{"compound": "hexagonal gallium(III) nitride", "system": "Ga-site Ru (Ru_Ga)", "method": "DD-RSH-CAM", "distance from the Ru atom to its nearest neighbour, N (charge +3) [Å]": 1.85, "displacement of the Ru atom from the lattice site (charge +3) [Å]": 0.04, "distance from the Ru atom to its nearest neighbour, N (charge +2) [Å]": 1.87, "displacement of the Ru atom from the lattice site (charge +2) [Å]": 0.07, "distance from the Ru atom to its nearest neighbour, N (charge +1) [Å]": 1.92, "displacement of the Ru atom from the lattice site (charge +1) [Å]": 0.07}
{"compound": "YAl3N4", "space_group": "No. 8", "system": "Al-site Ru (Ru_Al), ordered-alloy cell, site 2a, N coordination number 4, mean interatomic distance to these N atoms 1.95 Å", "method": "DD-RSH-CAM", "distance from the Ru atom to its nearest neighbour, N (charge 0) [Å]": 1.96, "displacement of the Ru atom from the lattice site (charge 0) [Å]": 0.14, "distance from the Ru atom to its nearest neighbour, N (charge -1) [Å]": 2.05, "displacement of the Ru atom from the lattice site (charge -1) [Å]": 0.23, "distance from the Ru atom to its nearest neighbour, N (charge -2) [Å]": 2.24, "displacement of the Ru atom from the lattice site (charge -2) [Å]": 0.12}